Calculated properties

Task: estimate the PBEsol result for LaScGa2 in P4/mmm.
Answer: density of states within about 0.2 eV of the Fermi level 0.596 states/eV per atom, mean Fermi velocity 3.734 10⁵ m/s, shear modulus (Hill average) 35.58 GPa, Young's modulus (Hill average) 91.37 GPa, elastic constant C11 87.27 GPa and elastic constant C12 64.61 GPa

Q: What does r²SCAN+rVV10 give for PdGaAl in F-43m?
A: The density of states within about 0.2 eV of the Fermi level is 0.356 states/eV per atom and the mean Fermi velocity is 11.47 10⁵ m/s.

Task: estimate the HSE06 result for MgTiRu2 in P4/mmm (on the lattice of MgVRu2).
Answer: density of states within about 0.2 eV of the Fermi level 0.602 states/eV per atom and mean Fermi velocity 5.648 10⁵ m/s

Task: estimate the rev-vdW-DF2 result for Sr2Pd3Ge in R-3m.
Answer: density of states within about 0.2 eV of the Fermi level 0.452 states/eV per atom

Task: estimate the HISS result for NbCu in P2/m.
Answer: density of states within about 0.2 eV of the Fermi level 0.627 states/eV per atom

Task: estimate the PBEsol result for Mg2La2Pd in I4/mmm (-1.5% biaxial strain in the (001) plane).
Answer: density of states within about 0.2 eV of the Fermi level 0.891 states/eV per atom and mean in-plane stress, positive in tension -0.803 GPa

Task: estimate the WC result for Hf4AuSnN2 in P-6m2.
Answer: density of states within about 0.2 eV of the Fermi level 0.373 states/eV per atom

Task: estimate the PBEsol result for TaMoN in P4/nmm.
Answer: density of states within about 0.2 eV of the Fermi level 0.264 states/eV per atom, shear modulus (Hill average) 184.2 GPa, Young's modulus (Hill average) 465.6 GPa, elastic constant C11 592.6 GPa, elastic constant C12 237.4 GPa and elastic constant C13 184.7 GPa

Q: What does optB86b-vdW give for Ag2Al in Cmmm?
A: The density of states within about 0.2 eV of the Fermi level is 0.263 states/eV per atom.

Q: What does PBEsol give for RhCuAl6 in Fm-3m (remark: doubtful)?
A: The density of states within about 0.2 eV of the Fermi level is 0.386 states/eV per atom.

Task: estimate the r2SCAN result for LaCoGa5 in P4/mmm.
Answer: density of states within about 0.2 eV of the Fermi level 0.309 states/eV per atom, shear modulus (Hill average) 55.05 GPa, Young's modulus (Hill average) 135.8 GPa, elastic constant C11 168.0 GPa, elastic constant C12 39.95 GPa and elastic constant C13 45.53 GPa

Task: estimate the PBEsol result for B20 MnSi in P213 (+0.75% biaxial strain in the (001) plane).
Answer: density of states within about 0.2 eV of the Fermi level 0.674 states/eV per atom, spin polarisation near the Fermi level -39.32 %, largest spin moment on one atom 0.965 μB, energy relative to the unstrained cell 1.781 meV/atom and mean in-plane stress, positive in tension 3.447 GPa
When unstrained MnSi (B20, P213) is measured, the ordered moment is 0.4 μB (for Mn, approximate, low-temperature helical phase).

Q: What does r²SCAN+SOC give for AlNb4 in C2/m?
A: The density of states within about 0.2 eV of the Fermi level is 1.007 states/eV per atom.

Task: estimate the HSE06 result for Ti2AlAg in P4/mmm (remark: doubtful: a missing or small moment may come from starting with too little spin, or none).
Answer: density of states within about 0.2 eV of the Fermi level 0.828 states/eV per atom and mean Fermi velocity 3.898 10⁵ m/s

Task: estimate the AM05 result for TiRuIr6 in P4/mmm.
Answer: density of states within about 0.2 eV of the Fermi level 0.819 states/eV per atom

Q: What does WC give for TiNbN2 in Pmm2?
A: The density of states within about 0.2 eV of the Fermi level is 0.617 states/eV per atom and the mean Fermi velocity is 2.785 10⁵ m/s.

Q: What does rev-vdW-DF2 give for MgCd2Sn in P4/mmm (on the lattice of MgAg2Sn)?
A: The density of states within about 0.2 eV of the Fermi level is 0.343 states/eV per atom and the mean Fermi velocity is 12.54 10⁵ m/s.

Task: estimate the MS2 result for D022 WNi3 (at 5 GPa).
Answer: density of states within about 0.2 eV of the Fermi level 0.663 states/eV per atom and mean Fermi velocity 3.132 10⁵ m/s

Task: estimate the HSE12s+SOC result for HfNbC2 in R3m (on the lattice of TiNbC2).
Answer: density of states within about 0.2 eV of the Fermi level 0.384 states/eV per atom and mean Fermi velocity 3.937 10⁵ m/s

Task: estimate the r2SCAN result for CdAuSn in F-43m (on the lattice of AgAuSn).
Answer: density of states within about 0.2 eV of the Fermi level 0.289 states/eV per atom, mean Fermi velocity 11.84 10⁵ m/s, Drude plasma energy (mean over directions) 7.057 eV and resistivity times mean free path, ρλ (mean over directions) 12.46 10⁻¹⁶ Ω m²

Q: What does vdW-DF give for MgSc2Se in R-3m?
A: The density of states within about 0.2 eV of the Fermi level is 0.859 states/eV per atom and the mean Fermi velocity is 2.861 10⁵ m/s.

Task: estimate the HSE06 result for ScPtNiZn in I-4m2.
Answer: density of states within about 0.2 eV of the Fermi level 0.283 states/eV per atom and mean Fermi velocity 7.408 10⁵ m/s

Q: What does PBEsol give for Ag2InSnSb2 in R3m (-2.25% uniaxial strain along [0001])?
A: The density of states within about 0.2 eV of the Fermi level is 0.394 states/eV per atom, the energy relative to the unstrained cell is 0.271 meV/atom and the uniaxial stress, positive in tension is -0.305 GPa.

Task: estimate the r²SCAN+rVV10 result for Ta2MoSe4Te2 in P3m1.
Answer: density of states within about 0.2 eV of the Fermi level 0.646 states/eV per atom